DFT results

Task: estimate the one-shot HSE06 on r2SCAN+rVV10 orbitals and geometries result for a substrate-free ZrO₂ film with a thickness of 10 cation layers, cut parallel to the (111) plane of the polar Pca21 crystal (c as the polar axis, uptake of 4 H₂O per surface plus transfer of 1 H⁺ from the positive to the negative surface, cell area 46 Å²) (remark: not checked against measurements; some molecules are loosely bound and turn easily; sensitive to the arrangement of H).
Answer: IE shift vs. bare film (from bulk E_v, avg. of both faces) -1.58 eV

Task: estimate the one-shot HSE06 on r2SCAN+rVV10 orbitals and geometries result for a slab model of the tetragonal HfO₂ (110) surface (P42/nmc, free-standing, 6 cation layers) (3 adsorbed H₂O per face per 26 Å² surface unit cell, indices based on a 3.6 × 3.6 × 5.2 Å unit cell) (remark: not checked against measurements; some molecules are loosely bound and turn easily; the bare film was held to its symmetry; sensitive to the arrangement of H).
Answer: IE shift vs. bare film (from bulk E_v, avg. of both faces) -2.23 eV

Q: What does one-shot HSE06 on r2SCAN+rVV10 orbitals and geometries give for a substrate-free Hf₀.₅Zr₀.₅O₂ film with a thickness of 8 cation layers, cut parallel to the (101) plane of the polar Pca21 crystal (polarization along c, alternating Hf and Zr planes, 3 O replaced by NH per 37 Å² cell on each surface) (remark: not checked against measurements; it may have no barrier to the lower form; sensitive to the arrangement of H; only metastable)?
A: The IE shift vs. bare film (from bulk E_v, avg. of both faces) is -0.63 eV.

Q: What does one-shot HSE06 on r2SCAN+rVV10 orbitals and geometries give for a (100)-cut slab of B1-MgO (Fm-3m) with 8 cationic layers and vacuum on both sides (2×2 supercell, 2 HCl adsorbed on each surface per 35 Å² cell) (remark: not checked against measurements; sensitive to the arrangement of H)?
A: The IE shift vs. bare film (from bulk E_v, avg. of both faces) is 3.46 eV.

Task: estimate the one-shot HSE06 on r2SCAN+rVV10 orbitals and geometries result for a (100) slab in vacuum with 6 cation layers cleaved from bulk θ-Al₂O₃ (space group C2/m) (indexing cell 11.8 × 2.9 × 5.6 Å, surface cell 2×1, H₂O coverage per face: 3 per 33 Å²) (remark: not checked against measurements; some molecules are loosely bound and turn easily; sensitive to the arrangement of H).
Answer: IE shift vs. bare film (from bulk E_v, avg. of both faces) -1.55 eV

Q: What does one-shot HSE06 on r2SCAN+rVV10 orbitals and geometries give for an isolated slab of 6 cation layers cleaved from bulk rutile TiO₂ (P42/mnm) along the (101) plane (2×1 supercell, 1 H₂O adsorbed on each surface per 50 Å² cell) (remark: not checked against measurements; sensitive to the arrangement of H)?
A: The IE shift vs. bare film (from bulk E_v, avg. of both faces) is -0.47 eV.

Q: What does one-shot HSE06 on r2SCAN+rVV10 orbitals and geometries give for a free-standing (01-11) film of 6 cation layers cut from hexagonal (P-3m1) La2O3 (indexing cell 3.9 × 3.9 × 6.1 Å, surface cell 2×1, HCl coverage per face: 3 per 55 Å²) (remark: not checked against measurements; sensitive to the arrangement of H)?
A: The IE shift vs. bare film (from bulk E_v, avg. of both faces) is 2.23 eV.

Task: estimate the one-shot HSE06 on r2SCAN+rVV10 orbitals and geometries result for a free-standing β-Ga₂O₃ (001) slab (C2/m phase) with 6 cation layers (indexed on a 12.2 × 3.0 × 5.8 Å cell, 2×1 cell, with 2 × (O replaced by NH) on each face per 37 Å² cell) (remark: not checked against measurements; sensitive to the arrangement of H).
Answer: IE shift vs. bare film (from bulk E_v, avg. of both faces) -2.32 eV